Computed values

When gaseous Br2 (name: bromine) is calculated with r2SCAN-D4//ωB97X-D3(BJ) (remark: not checked against measurements), the vertical EA is 1.49 eV, the electron affinity (adiabatic) is 2.79 eV and the vertical photodetachment energy of the anion is 3.80 eV. When gaseous Zn(NHtBu) (name: (tert-butylamido)zinc) is calculated with CCSD(T)//ωB97X-D3(BJ) (remark: not checked against measurements), the vertical EA is 1.17 eV, the electron affinity (adiabatic) is 1.32 eV and the vertical photodetachment energy of the anion is 1.60 eV. When gaseous Cu(thd) (name: (2,2,6,6-tetramethyl-3,5-heptanedionato)copper) is calculated with ωB97M-V//ωB97X-D3(BJ) (remark: not checked against measurements), the vertical EA is 0.06 eV, the electron affinity (adiabatic) is 0.41 eV and the vertical photodetachment energy of the anion is 0.83 eV. When gaseous Zr(NEtMe) (name: (ethylmethylamido)zirconium) is calculated with B2GP-PLYP-D3(BJ)//ωB97X-D3(BJ) (remark: not checked against measurements; a ground state's spin is unsure; spin-contaminated; an electronic state is unsure), the vertical EA is 0.18 eV and the electron affinity (adiabatic) is 0.33 eV. We ran CCSD(T)//ωB97X-D3(BJ) on gaseous IrHF (name: fluorohydridoiridium) (remark: not checked against measurements; a ground state's spin is unsure; not a one-electron transition, so may not be a spectrum's first strong band) and found that its vertical EA is 1.67 eV. We ran PBE0-D3(BJ)//ωB97X-D3(BJ) on gaseous Cu(OH)2 (name: dihydroxocopper) (remark: not checked against measurements; the double hybrid and the other functionals disagree) and found that its vertical EA is 2.15 eV, its electron affinity (adiabatic) is 2.31 eV and its vertical photodetachment energy of the anion is 2.76 eV. We ran r2SCAN-D4//ωB97X-D3(BJ) on gaseous BHBr2 (name: dibromoborane) (remark: not checked against measurements) and found that its vertical EA is 0.30 eV, its electron affinity (adiabatic) is 0.74 eV and its vertical photodetachment energy of the anion is 1.63 eV. When gaseous VOF3 (name: trifluorooxovanadium) is calculated with ωB97M-V//ωB97X-D3(BJ) (remark: not checked against measurements; unsure, as CCSD(T) disagrees), the vertical EA is 2.05 eV and the vertical photodetachment energy of the anion is 3.73 eV. When gaseous Al(CF3) (name: (trifluoromethyl)aluminium) is calculated with r2SCAN-D4//ωB97X-D3(BJ) (remark: not checked against measurements), the vertical EA is 0.78 eV, the electron affinity (adiabatic) is 0.88 eV and the vertical photodetachment energy of the anion is 0.91 eV. When gaseous BI2 (name: boron diiodide) is calculated with CCSD(T)//ωB97X-D3(BJ) (remark: not checked against measurements; spin-contaminated), the vertical EA is 1.01 eV. We ran CCSD(T)//ωB97X-D3(BJ) on gaseous SiH3SiH (name: silylsilylene) (remark: not checked against measurements) and found that its vertical EA is 1.48 eV, its electron affinity (adiabatic) is 1.61 eV and its vertical photodetachment energy of the anion is 1.69 eV. When gaseous CoBr3 (name: cobalt tribromide) is calculated with ωB97M-V//ωB97X-D3(BJ) (remark: not checked against measurements; not a one-electron transition, so may not be a spectrum's first strong band), the vertical EA is 4.33 eV and the vertical photodetachment energy of the anion is 5.01 eV.